Simulation summary

We ran r²SCAN on the (010) surface of NbMo5 (C2/m) (6.7 Å film) and found that its work function is 4.69 eV.
When a (11-20)-oriented HfZrBiSb surface (P-3m1) (6.2 Å film) is calculated with HSE, the work function is 4.11 eV.
When a (100)-oriented Mg3Ir2Cu surface (Cmmm) (8.6 Å film) is calculated with GGA-PBEsol, the work function is 3.87 eV.
When a (010)-oriented TiPt2 surface (Immm) (11.3 Å film) is calculated with r²SCAN+SOC, the work function is 4.55 eV.